DFT results

When Bf-titanium monoboride is calculated with MS-PBEl, the D(E) averaged from about 0.4 eV below to about 0.4 eV above E$_F$ is 0.531 states/eV per atom. When a neutral iron-site vacancy (site 2 of 3) in Fe$_5$NiB$_6$ (Amm2, no. 38) (36-atom cell) is calculated with BEEF-vdW, the D(E) averaged from about 0.4 eV below to about 0.4 eV above E$_F$ is 0.664 states/eV per atom, the near-E$_F$ spin polarization is -40.06 %, the M$_{tot}$ per cell is 11.55 μ_B and the maximum site-projected spin moment is 1.148 μ_B. We ran DFT-HSE06 on Sr$_2$NiGe (R3m, no. 160) and found that its D(E) averaged from about 0.4 eV below to about 0.4 eV above E$_F$ is 0.609 states/eV per atom. We ran DFT-HSE06 on In substituting for Ga in Y2Rh3GaGe4 (P-4m2) (1 in 4) and found that its D(E) averaged from about 0.4 eV below to about 0.4 eV above E$_F$ is 0.354 states/eV per atom. When Hf2Zr4Nb2CN7 (C2/m) (middle pair) is calculated with r²SCAN+D3(BJ)-ATM, the D(E) averaged from about 0.4 eV below to about 0.4 eV above E$_F$ is 0.344 states/eV per atom and the pair interaction energy E$_{int}$ (negative values indicate attraction) is 0.099 eV. When La$_2$Pt$_6$Pd$_2$P (Cm, no. 8) is calculated with DFT-r2SCAN, the D(E) averaged from about 0.4 eV below to about 0.4 eV above E$_F$ is 0.433 states/eV per atom. We ran DFT (LDA) on Hg substituting for Ga in YCoGa (P31m) (1 in 9) (remark: doubtful: the cells may differ in a second way, such as a distortion that only some of them made, so their differences needn't come from the stated change) and found that its D(E) averaged from about 0.4 eV below to about 0.4 eV above E$_F$ is 0.852 states/eV per atom. We ran DFT-PBEsol on an arsenic dopant on a silicon site (6-fold site) in TaMoSi (P$\bar{6}$2m, no. 189) (1 in 9) and found that its D(E) averaged from about 0.4 eV below to about 0.4 eV above E$_F$ is 0.334 states/eV per atom. We ran SOGGA on RhNiSi$_2$ (P4mm, no. 99) and found that its D(E) averaged from about 0.4 eV below to about 0.4 eV above E$_F$ is 0.393 states/eV per atom. When RhNi$_5$Cu$_6$ (P2/m, no. 10) is calculated with DFT-r2SCAN, the D(E) averaged from about 0.4 eV below to about 0.4 eV above E$_F$ is 1.102 states/eV per atom, the near-E$_F$ spin polarization is -54.68 % and the maximum site-projected spin moment is 0.603 μ_B. We ran DFT-r2SCAN on a neutral silver-site vacancy (site 3 of 3) in Ca$_2$Ag$_4$ZnAl$_3$ (P$\bar{4}$m2, no. 115) (30-atom cell) and found that its D(E) averaged from about 0.4 eV below to about 0.4 eV above E$_F$ is 0.459 states/eV per atom. We ran DFT-HSE06 on a magnesium dopant on a nickel site in gamma′-trinickel aluminide (1 in 24) and found that its D(E) averaged from about 0.4 eV below to about 0.4 eV above E$_F$ is 0.282 states/eV per atom, its near-E$_F$ spin polarization is -12.21 %, its M$_{tot}$ per cell is 7.851 μ_B and its maximum site-projected spin moment is 0.689 μ_B.